Q: What does ωB97M-V//ωB97X-D3(BJ) give for the gas-phase dissociative electron attachment e⁻ + SiMe3(NEtMe) → SiMe2(NEtMe)⁻ + CH3 (remark: not checked against measurements)?
A: The thermochemical reaction threshold ΔE(0 K) is 3.01 eV.

Q: What does CCSD(T)//ωB97X-D3(BJ) give for ion-pair dissociation of gaseous Ir(C₂H₄) into Ir⁻ and C₂H₄⁺ by electron impact (remark: not checked against measurements)?
A: The thermochemical reaction threshold ΔE(0 K) is 10.85 eV.

Task: estimate the PBE0-D3(BJ)//ωB97X-D3(BJ) result for the gas-phase dissociative electron attachment e⁻ + NiBr(NH2) → Ni(NH2) + Br⁻ (remark: not checked against measurements).
Answer: thermochemical reaction threshold ΔE(0 K) 0.47 eV

Q: What does ωB97M-V//ωB97X-D3(BJ) give for dissociative electron attachment to gas-phase TiClBr₂ yielding TiBr₂⁻ + Cl (remark: not checked against measurements; a ground state's spin is unsure)?
A: The thermochemical reaction threshold ΔE(0 K) is 2.90 eV.

Task: estimate the B2GP-PLYP-D3(BJ)//ωB97X-D3(BJ) result for the NH₃⁺ + NbF₅ + 2e⁻ fragmentation channel of gas-phase NbF₅(NH₃) under electron impact (remark: not checked against measurements).
Answer: thermochemical reaction threshold ΔE(0 K) 11.27 eV

Task: estimate the r²SCAN-D4//ωB97X-D3(BJ) result for the gas-phase negative-ion formation process NbF + e⁻ → F + Nb⁻ (remark: not checked against measurements; an atom's spin-orbit lowering may be too small).
Answer: thermochemical reaction threshold ΔE(0 K) 5.37 eV

Q: What does PBE0-D3(BJ)//ωB97X-D3(BJ) give for dissociative electron attachment to gas-phase RuH₂Cl₂ yielding RuHCl₂⁻ + H (remark: not checked against measurements)?
A: The thermochemical reaction threshold ΔE(0 K) is -0.08 eV.

Q: What does r²SCAN-D4//ωB97X-D3(BJ) give for the gas-phase dissociative electron attachment e⁻ + AlH(nBu) → AlH⁻ + nBu (remark: not checked against measurements)?
A: The thermochemical reaction threshold ΔE(0 K) is 1.49 eV.

Task: estimate the ωB97M-V//ωB97X-D3(BJ) result for the gas-phase dissociative electron attachment e⁻ + BCl2(OtBu) → BCl2⁻ + OtBu (remark: not checked against measurements).
Answer: thermochemical reaction threshold ΔE(0 K) 4.46 eV

Q: What does B2GP-PLYP-D3(BJ)//ωB97X-D3(BJ) give for the gas-phase ion-pair formation e⁻ + W(O)Me → WMe⁺ + O⁻ + e⁻ (remark: not checked against measurements)?
A: The thermochemical reaction threshold ΔE(0 K) is 13.39 eV.

Task: estimate the B2GP-PLYP-D3(BJ)//ωB97X-D3(BJ) result for dissociative ionization of gaseous POF₂ into POF + F⁺ + 2 e⁻ by electron impact (remark: not checked against measurements).
Answer: thermochemical reaction threshold ΔE(0 K) 20.55 eV

Q: What does B2GP-PLYP-D3(BJ)//ωB97X-D3(BJ) give for the gas-phase dissociative ionization e⁻ + W(NtBu)(NMe2) → W(NtBu)⁺ + NMe2 + 2 e⁻ (remark: not checked against measurements; a ground state's spin is unsure)?
A: The thermochemical reaction threshold ΔE(0 K) is 10.12 eV.